crystal; symmetry; system; method; result
rock-salt lead selenide; -; +4.5% shear strain between [110] and [001]; r2SCAN meta-GGA; "energy relative to the unstrained cell 3.405 meV/atom; shear stress 0.823 GPa"
TaLaSrBaO₆; Cm; -; DFT (PBEsol); formation energy -3.2 eV/atom